Calculated properties

The band of the N-H stretch of hydrogen-bonded NH2 bonded to two Si (the lower in wavenumber of 2 such; one mode per cell) at the reacting site before the step N-MoF5* + NH3 → N-MoF4(NH2)* + HF (earlier: MoF6 binds at N-H and loses F as HF; one surface proton had also moved) on β-Si3N4(0001) with 6.0 NH2 and 6.0 NH per nm² (1.5 nm² cell) was studied in r2SCAN+rVV10 (remark: such values missed their lab check in r2SCAN+rVV10), where its harmonic normal-mode frequency equals 2935 cm⁻¹ and its ω_harm (D in place of H) equals 2145 cm⁻¹.

Within r2SCAN+rVV10, the reaction O-H* + Mo(NMe2)4 → O-Mo(NMe2)3* + HNMe2 (with further changes of bonds; Mo(NMe2)4 = tetrakis(dimethylamido)molybdenum) on a-Ta2O5 with a surface OH coverage of 4.7 per nm² (slab cell with a surface area of 1.27 nm²) (remark: one patch of a glass that a learned potential made; the slab has a lower form) is found to have a Bader net atomic charge of the reacting O at the saddle point of -1.25 e, a Bader net atomic charge of the reacting H at the saddle point of 0.60 e, a Bader net atomic charge of the reacting Mo at the saddle point of 2.16 e and a Bader net atomic charge of the reacting N at the saddle point of -1.18 e.

Within r2SCAN-D4/SMD//B3LYP-D4 with no outer waters and a literature proton hydration energy, the reaction of [Ti(C2H3O2)(OH)3(H2O)] with H2O in water to give [TiO(C2H3O2)(OH)2(H2O)2]⁻ and H⁺ (ligand, in any protonation state: acetate) (remark: the same calculation in ωB97M-V/SMD missed its lab check; the method's mean absolute error on like measurements is 4.0 log units) is found to have a pKa value at 25 °C of 9.7.

An O atom (of a hydroxyl; neighbours In at 2.22 Å (which has 5 O), In at 2.30 Å (6 O), In at 2.45 Å (6 O); H at 0.986 Å; 0.99 Å from the defect) at interstitial H (charge +1; as a hydroxyl; nearest metals In at 2.6 Å, Ga at 2.6 Å, In at 2.6 Å, Ga at 2.6 Å and In at 2.9 Å) in amorphous In-Ga-Zn-O (In:Ga:Zn = 2:1:1) was studied in r2SCAN with a full core hole (remark: such values missed their lab check; a learned potential made the glass; includes a lasting rearrangement of the glass), where its O K-edge XAS onset shift vs. the same atom in the defect-free structure equals 1.57 eV and its O K-edge absorption centroid shift relative to the same atom without the defect equals 0.72 eV.

Within r²SCAN, interstitially incorporated Cu in amorphous SrTiO3 (charge state +2, E_F at midgap, averaged over the lowest-energy site of each cell) (remark: not checked against measurements; a learned potential made the glass) is found to have an insertion energy relative to bulk Cu of 0.71 eV and a solution energy relative to an isolated Cu atom of -3.19 eV.

Silver at an interstitial site (Ag_i) in GaInZnO4 (#160) (optimal growth conditions for doping, Ag at 0 eV on a chemical-potential scale where the pure element is 0) was studied in r2SCAN with HSE06 band edges + a hydrogenic model with r2SCAN's band mass (remark: a lower state may be missing; not checked against measurements), where its E_form at the VBM (q = 0) equals 4.20 eV.

The reaction SiMe3(NMe2) → SiMe3* + NMe2* (SiMe3(NMe2) = (dimethylamino)trimethylsilane) on a-Al2O3 with a surface OH coverage of 7.2 per nm² (slab cell with a surface area of 1.11 nm²) was studied in rev-vdW-DF2//r2SCAN+rVV10 (remark: not checked against measurements; one patch of a glass that a learned potential made; the slab has a lower form), where its energy change of reaction from isolated reactants to adsorbed products equals 0.08 eV.

The reaction O-H* + AlMe2(OiPr) → O-AlMe2* + iPrOH (AlMe2(OiPr) = isopropoxodimethylaluminium) at a full inhibitor layer of bis(dimethylamino)dimethylsilane (bound by SiMe2(NMe2)2 + H* → SiC4H12N* + C2H7N; 2.1 per nm²), less one molecule per cell, on a-SiO2 with a surface OH coverage of 4.1 per nm² (surface cell area 1.45 nm², p = 10 Pa) was studied in transition-state theory on ωB97M-V//r2SCAN+rVV10 (remark: not checked against measurements; one patch of a glass that a learned potential made; the reference layer relaxed to a lower form; the slab has a lower form; with estimated vibrations), where its log10 of the net turnover frequency in s⁻¹ at 150 °C, neglecting competing reactions equals 2.9, its log10 of the net turnover frequency in s⁻¹ at 250 °C, neglecting competing reactions equals 4.2 and its log10 of the net turnover frequency in s⁻¹ at 350 °C, neglecting competing reactions equals 4.0.

the Ni–Sb pair (neutral atoms, isolated) (lowest-energy state found, separate α and β spatial orbitals) was studied in scalar-relativistic MP2 (remark: unlike r2SCAN's), where its number of spin-up minus spin-down electrons with the atoms 1.1 Å apart equals 3 and its number of spin-up minus spin-down electrons with the atoms 2 Å apart equals 3.

Within r2SCAN with HSE06 band edges, a lanthanum atom occupying a hafnium lattice site (La_Hf) in ordered Hf0.5Zr0.5O2 (#4) (atomically ordered alloy, each species in equilibrium with its pure elemental phase) (remark: not checked against measurements) is found to have a formation energy ΔE_f with the Fermi level at the center of the bandgap of 1.91 eV and an energetically most favorable charge state, Fermi level halfway between VBM and CBM of -1 e.

Within RPBE//rev-vdW-DF2, the reaction MoO2(NH3)Br* → MoO2(NH2)Br* + H* on Mo/N-terminated β-Mo2N(001) is found to have a forward barrier E_a,fwd, referenced to the adsorbed reactant of 0.75 eV.

Within rev-vdW-DF2, WO2F2* → WOF2* + O* on W(110) is found to have a stretched W-O bond length in the TS geometry (bond breaking) of 2.71 Å, an absolute value of the transition-state imaginary frequency, frozen slab of 52 cm⁻¹, a net Bader charge of the adsorbate at the transition state of -1.71 e and a change in forward activation energy on including zero-point energy of -0.01 eV.

one Al dopant at a first-layer Cu lattice site of the Cu(110) slab was studied in r2SCAN+rVV10 on rescaled rev-vdW-DF2 geometries (remark: the same calculation in rev-vdW-DF2 missed its lab check on pure metals), where its substitution energy of Al for Cu relative to bulk Al and bulk Cu equals -0.81 eV and its E_segr from a like site at 3.7 Å depth to this site (negative if exothermic) equals -0.12 eV.

Within scalar-relativistic r2SCAN, the He–Mo pair (neutral atoms, isolated) (most stable electronic state found) is found to have a relative energy E_rel of the second-lowest vs. the lowest electronic configuration found at 0.7 Å of 0.34 eV, a relative energy E_rel of the second-lowest vs. the lowest electronic configuration found at 0.8 Å of 0.13 eV, a relative energy E_rel of the second-lowest vs. the lowest electronic configuration found at 0.9 Å of 0.14 eV, a relative energy E_rel of the second-lowest vs. the lowest electronic configuration found at 1 Å of 0.34 eV, a relative energy E_rel of the second-lowest vs. the lowest electronic configuration found at 1.1 Å of 0.22 eV and a relative energy E_rel of the second-lowest vs. the lowest electronic configuration found at 1.2 Å of 0.11 eV.

The initial uptake of tricarbonyl(cycloheptatriene)molybdenum after the inhibitor aniline (100 Pa; a layer with a one-molecule gap in each cell wherever it stays) on bare Mo(110) vs. a-SiO2 (4.1 OH/nm²) (under 10 Pa of precursor) was studied in transition-state theory on r2SCAN+rVV10 (no better than guessing on published processes) (remark: this method missed its lab check on sticking probabilities; first steps on ideal surfaces, not a film's selectivity; one patch of a glass that a learned potential made; the limits are for a further step that takes 1 s or no time; the slab has a lower form; this approach missed its lab check on selectivity; uptake on Mo(110) may be too high; uptake on SiO2 may be too low), where its lower bound on log10(r_uptake on Mo(110) / r_uptake on SiO2) at 250 °C equals 5.8, its lower bound on log10(r_uptake on Mo(110) / r_uptake on SiO2) at 350 °C equals 5.7, its orders of magnitude by which uptake on Mo(110) is faster than on SiO2 at 250 °C, upper limit equals 8.5 and its orders of magnitude by which uptake on Mo(110) is faster than on SiO2 at 350 °C, upper limit equals 10.0.

the elementary step Mo((CH3)3CN)(ads) → Mo(ads) + (CH3)3CN(ads) on the Mo(110) surface was studied in r2SCAN+rVV10//rev-vdW-DF2 (remark: this method puts whole depositions too far uphill; a bond is so stretched that an adsorbate may be little more than its pieces; a ligand is bound by another atom than usual), where its ΔE of reaction with adsorbates at infinite separation equals -0.09 eV.

La on Zr's site in a stack of orthorhombic Hf0.5Zr0.5O2 between TiN(111) electrodes with 5.6 more O per nm² (2.9 Å from the electrode's outer plane at interface 2, at a site bonded to 6 O, 6.3×10¹³ per cm²) was studied in HSE (remark: one site in one model; run without spin; a hybrid's energy for a metal is a doubtful reference; not checked against measurements), where its energy of formation with respect to double hexagonal close-packed lanthanum and hexagonal close-packed zirconium, with the Fermi level set by the electrode equals -0.51 eV.

Within r²SCAN, a freestanding 1.13 nm thick membrane with (110) surface orientation, made of MoSi2 (#139) (5-atomic-layer slab, ordered O adsorption on the top side at a coverage of 5.6 × 10¹⁴ atoms/cm²) is found to have a relaxed d_1,2 (top layer = 1) of 2.228 Å, a relaxed d_2,3 (top layer = 1) of 2.265 Å and a relaxed d_3,4 (top layer = 1) of 2.272 Å.

Within r²SCAN, an H atom (of a hydroxyl; nearest O at 0.982 and 1.91 Å; its O has In at 2.24 Å (which has 6 O), In at 2.31 Å (5 O), In at 2.33 Å (6 O)) at interstitial H (charge -1; as a hydroxyl; nearest metals In at 2.4 Å, In at 2.6 Å, In at 2.6 Å, Ga at 2.7 Å and In at 3.0 Å) in amorphous In-Ga-Zn-O (In:Ga:Zn = 5:1:3) (remark: such values missed their lab check, which had only other elements; a learned potential made the glass; the structure isn't a minimum in HSE06; it may ionize in a larger cell; metals trap two of the electrons, and in HSE06 such forms are almost never as stable as charge +1) is found to have a nuclear quadrupole coupling constant C_Q of ²H of 0.247 MHz and a η (EFG) of 0.02.

Within PBE0-D3(BJ)//ωB97X-D3(BJ), the gas-phase dissociative ionization e⁻ + dioxane → C4H7O2⁺ (SMILES [CH]1COCCO1) + H + 2 e⁻ (parent molecule: 1,4-dioxane) is found to have a thermochemical threshold at 0 K of 10.38 eV.

The non-close-packed step running along [11-2] on the (111) surface of Al (#225) (vicinal model: unreconstructed (132), single-height steps, terrace width = 5.7 Å) was studied in GGA-PBEsol, where its decrease in step formation energy per step period upon structural relaxation equals 67 meV, its number of extra broken bonds per step period relative to the terraces (3.41 Å cutoff) equals 4, its repeat distance along the step equals 4.92 Å and its height of the surface step equals 2.32 Å.

Within HSE, defect complex of an oxygen vacancy and an added hydrogen atom near the a-Al2O3/a-SiO2 heterointerface (distance from interface 1 into the amorphous Al2O3: 1.2 Å) (remark: one site in one model; a metastable level; the passivant doesn't stay bonded at the defect; includes a wider rearrangement of the stack; its depth differs with its charge; this method missed its lab check) is found to have a (+3/+2) charge transition level above the VBM of amorphous Al2O3 of 3.86 eV.

A Cl atom (bonded to Mo) of intact adsorbed MoO2Cl2 on HfO2(001) (monoclinic, fluorinated, bridging F: 7.6 nm⁻²) (0.95 nm⁻² coverage) was studied in r2SCAN ΔSCF on r2SCAN+rVV10 geometries (remark: not checked against measurements; one of several forms of this termination; the surface is metastable, as it has a lower form; partly dissociated, with a bond stretched by over 18%), where its chemical shift ΔE_b of the chlorine 2p3/2 binding energy relative to chlorine bonded to molybdenum in MoO2Cl2 vapour equals -1.59 eV, its initial-state part of BE(Cl 2p3/2) − BE(2p3/2 of Mo-bonded Cl in MoO2Cl2 gas) equals -0.31 eV and its screening contribution to the Cl 2p3/2 binding energy shift with respect to Cl bound to Mo in gaseous MoO2Cl2 equals -1.28 eV.

Within r²SCAN, polar Pca2₁ Hf0.5Zr0.5O2 containing Yb on 6.25% of cation sites together with compensating O-site vacancies on 1.56% of O sites (zero stress, single Hf15Zr15Yb2O63 SQS, single domain, axis 1 ∥ long axis, axis 3 ∥ P (fluorite reference)) (remark: not checked against measurements) is found to have a C44 of 85 GPa, a C55 of 78 GPa and a C66 of 115 GPa.

Within HSE, Na on Al's site in ScAl7N8 (Cm) (an ordered alloy, on the 2a site with 4 N neighbours at a mean 1.91 Å) (remark: a lower state may be missing; a charge may not be stable) is found to have a ZPL energy for electron capture by the -1 charge state of 3.64 eV, a Franck–Condon shift for electron capture at charge -1 of 0.76 eV, a ⟨ħω⟩ (e⁻ capture, initial q = -1) of 75 meV, a Huang–Rhys factor (lower bound) for electron capture in the -1 charge state of 10.1, a configuration-coordinate crossing-point barrier for electron capture by the -1 charge state of 2.73 eV and an emission maximum assuming radiative electron capture by a center of charge -1 of 2.88 eV.

Al(N(CH3)2)3I* → Al(N(CH3)2)3* + I* on the Al-terminated θ-CuAl2(001) surface was studied in harmonic transition-state theory on rev-vdW-DF2 (remark: this method missed its lab check on barriers), where its log10 k_f(200 °C) in s⁻¹ equals 4.9, its log10 k_f(300 °C) in s⁻¹ equals 6.4, its log10 k_f(400 °C) in s⁻¹ equals 7.5 and its lg(k_rev/s⁻¹) at 300 °C, site-normalised, unit coverages equals 5.4.

The Si primary knock-on atom (PKA) in ordered Si0.5Ge0.5 (#216) (PKA bonded to 4 Ge, 144-atom supercell, 0 K, recoil along [0.34 0.92 -1], 49° from the direction to a bonded neighbor, impact parameter 1.0 Å relative to the Si atom 3.8 Å ahead) was studied in r2SCAN molecular dynamics, where its peak kinetic energy of the most energetic secondary recoil for a primary recoil of 6.91 eV equals 2.4 eV, its peak kinetic energy of the most energetic secondary recoil for a primary recoil of 8.29 eV equals 2.5 eV, its peak kinetic energy of the most energetic secondary recoil for a primary recoil of 9.95 eV equals 2.0 eV, its peak kinetic energy of the most energetic secondary recoil for a primary recoil of 10.9 eV equals 0.6 eV and its peak kinetic energy of the most energetic secondary recoil for a primary recoil of 11.9 eV equals 0.6 eV.

Within r2SCAN+rVV10, the reaction O-H* + hexyne → O-(hexyne·H)* (hexyne = 3-hexyne) on a-TiO2 with a surface OH coverage of 4.1 per nm² (slab cell with a surface area of 1.46 nm²) (remark: one patch of a glass that a learned potential made; the saddle may be that of another motion) is found to have a d_TS(H–C) of the bond formed in the reaction of 1.13 Å, a d_TS(C–O) of the bond formed in the reaction of 2.45 Å, an O–H separation at the saddle point for the bond that breaks of 1.69 Å, a lower limit on the imaginary-mode wavenumber at the TS of 78 cm⁻¹ and a ZPE correction to the transition-state energy, relative to the separated reactants of -0.02 eV.

the aqueous cleavage of the Si-N bond of Si(OSiH3)(NH2)2-NHSiH3 (a cluster model of silicon oxynitride) by acid hydrolysis with H3O⁺ (3 further explicit waters, etchant at 1 mol/L, associative path) was studied in ωB97M-V/SMD//B3LYP-D4 (remark: this method missed its lab check; probably overstates the barrier, as another protonated group would leave first; ωB97M-V's Si-N barriers are far below those from measured etch rates), where its gas-phase electronic energy component of the Gibbs free energy of activation at 25 °C equals 70.0 kJ mol⁻¹, its implicit solvation contribution to the free energy barrier at 25 °C equals -17.7 kJ mol⁻¹, its ΔZPVE term in ΔG‡ (25 °C) equals -9.9 kJ mol⁻¹, its thermal enthalpy term in the activation free energy at 25 °C equals -7.0 kJ mol⁻¹ and its entropic contribution (−TΔS‡) to the Gibbs free energy of activation at 25 °C equals 14.8 kJ mol⁻¹.

gaseous AsMe(SMe) (name: (methanethiolato)(methyl)arsenic) was studied in ωB97M-V//ωB97X-D3(BJ) (remark: not checked against measurements), where its adiabatic IP equals 7.11 eV.

Within B2GP-PLYP-D3(BJ)//ωB97X-D3(BJ), the gas-phase dissociative ionization e⁻ + n-C6H14 → nBu⁺ (rearranged) + C2H5 + 2 e⁻ (parent molecule: hexane) (remark: this method's mean absolute error is over its lab check's limit) is found to have a thermochemical threshold at 0 K of 10.66 eV.

Within r2SCAN+rVV10, the reaction Ge-S + HF → Ge-F + H-S of one molecule with one Ge-S bond in amorphous phase of GeS2 (lowest-lying among such bonds considered) (remark: barely checked against measurements; a learned potential made the glass; probably about 0.2 eV too low, to judge by coupled cluster on molecules; the molecule may have easier ways to react; includes a lasting rearrangement of the glass; a higher saddle may lie on the way) is found to have a barrier height ΔE‡ relative to the infinitely separated molecule and glass of 0.00 eV.